formula	space group	case	functional	result
(100)-oriented SrMg2PtSi surface	I4mm, No. 107	t_film = 6.6 Å	r2SCAN+D3(BJ)	E_surf 1.30 J m-2
(010)-oriented K2PbSSe surface	P21/m, No. 11	t_film = 4.3 Å	r²SCAN	calculated bandgap energy 2.72 eV
Mg3Pd4Al2	P-3m1, No. 164	-	r²SCAN	heat of formation -0.73 eV atom⁻¹
LuH2Br	R-3m	sheet, 1 layer	PET-OMAD-S+D3(BJ) (machine-learned potential)	heat of formation -1.00 eV atom⁻¹